RuPt (space group P-6m2), (11-20) surface, 9.6 Å film; r2SCAN; E<sub>vac</sub> − E<sub>F</sub>: 4.91 eV
ordered SnS<sub>1.5</sub>Se<sub>0.5</sub> (space group P3m1), S-site N (site 1 of 3), 1 out of 12; PBE+D3(BJ); calculated largest spacing between adjacent energy levels near the Fermi level: 0.336 eV; calculated energy gap between occupied and unoccupied states: 0.000 eV
zirconium titanium cobalt silicide ZrTiCoSi<sub>2</sub> (space group I-4m2), (100)-oriented surface, 3.8 Å thick; PBE; density of states N(E) averaged over approximately E<sub>F</sub> ± 0.2 eV: 0.917 states/eV per atom; spin polarisation in the vicinity of the Fermi level: -0.58 %; largest local magnetic moment (spin contribution): 0.073 μ_B
β-GaN; PBE; a: 4.549 Å [measured: a = 4.52 Å (β)]
theta-Al2Cu (space group I4/mcm), (100) surface, 12.0 Å film; PBEsol; E<sub>vac</sub> − E<sub>F</sub>: 4.42 eV
BaSrZrTiO6 (space group Pmmm); PBE; ΔH<sub>f</sub>: -3.18 eV per atom
BiSbTe<sub>3</sub> (space group R3m), 2D sheet, 3-layer slab; LDA; hole eff. mass (directional harmonic avg.): 0.447 m0
niobium tin sulfide NbSnS<sub>4</sub> (space group P2/m), 2D sheet, 1L; r²SCAN+D3(BJ); E<sub>vac</sub> − E<sub>F</sub>: 5.75 eV
4H-Au (0001) (space group P6<sub>3</sub>/mmc), 16.8 Å thick; PBEsol+SOC; density of states N(E) averaged over approximately E<sub>F</sub> ± 0.2 eV: 0.320 states/eV per atom
cotunnite-type CaH2 (space group Pnma), (010) surface, 5.3 Å film; PBE0@PBE; ionisation energy: 5.30 eV
C, substitutional P atom in a sheet, 1 out of 32; HSE06 (remark: doubtful); calculated largest spacing between adjacent energy levels near the Fermi level: 1.079 eV
Hf<sub>2</sub>NbTaTiC<sub>5</sub> (space group Imm2); PET-MAD-S 1.6 (machine-learned potential); atomic volume: 11.5 Å^3/atom